First-principles data

r²SCAN gives Ga₂FeSi (No. 194) a wavenumber of the lowest-lying optical phonon at the Brillouin zone centre (negative if imaginary) of 96.63 cm⁻¹. r²SCAN gives CGe (No. 24) an average volume per atom of 12.2 Å³ per atom.